DFT results

## underdense amorphous InGaZnO4 of density 5.53 g/cm³, Zn atom (bonded to 4 O; to 5 O without the defect; 3.73 Å from the defect) at an O vacancy holding one H (charge -1; as H on metal; the missing O was bonded to 4 In; nearest metals In at 1.9 Å, In at 2.0 Å, In at 2.5 Å, In at 2.7 Å and Ga at 3.6 Å)
LAK on r²SCAN geometries results
remark: such values missed their lab check; a learned potential made the glass; metals trap two of the electrons, and in HSE06 such forms are almost never as stable as charge +1; includes a lasting rearrangement of the glass
⁶⁷Zn quadrupole coupling constant (C_Q): 13.2 MHz

## non-crystalline In–Ga–Zn oxide with [In]:[Ga]:[Zn] = 2:1:1, Zn atom (bonded to 5 O and 1 H; to 5 O without the defect; 1.81 Å from the defect) at interstitial H (charge -1; as H on metal; nearest metals Zn at 1.7 Å, Zn at 1.8 Å, In at 2.1 Å, In at 3.1 Å and In at 3.3 Å)
LAK on r²SCAN geometries results
remark: such values missed their lab check; a learned potential made the glass; usually not the lowest form at this charge
⁶⁷Zn quadrupole coupling constant (C_Q): -10.5 MHz

## amorphous In-Ga-Zn oxide (In:Ga:Zn = 3:1:1), Zn atom (neighbours O at 1.89, 1.95 and 1.99 Å; H at 1.76 Å; nearest metal Zn at 2.77 Å; 1.76 Å from the defect) at an O vacancy holding one H (charge -1; as H on metal; the missing O was bonded to 2 In and 1 Zn; nearest metals In at 1.6 Å, In at 2.1 Å, In at 2.2 Å, Zn at 2.6 Å and Zn at 3.1 Å)
LAK on r²SCAN geometries results
remark: such values missed their lab check; a learned potential made the glass; it may ionize in a larger cell; metals trap two of the electrons, and in HSE06 such forms are almost never as stable as charge +1
⁶⁷Zn quadrupole coupling constant (C_Q): -24.3 MHz
asymmetry ηQ of the quadrupole coupling tensor: 0.84

## non-crystalline In–Ga–Zn oxide with [In]:[Ga]:[Zn] = 1:1:4, Zn atom (bonded to 3 O and 1 H; to 4 O without the defect; 1.75 Å from the defect) at an O vacancy holding two H (charge +2; as one H on metal and a hydroxyl; the missing O was bonded to 1 Ga and 2 Zn; nearest metals Ga at 1.8 Å, Zn at 1.9 Å, Zn at 2.9 Å, Ga at 3.3 Å and Zn at 3.4 Å)
r2SCAN meta-GGA results
remark: such values missed their lab check; a learned potential made the glass
⁶⁷Zn quadrupole coupling constant (C_Q): -15.7 MHz
asymmetry ηQ of the quadrupole coupling tensor: 0.36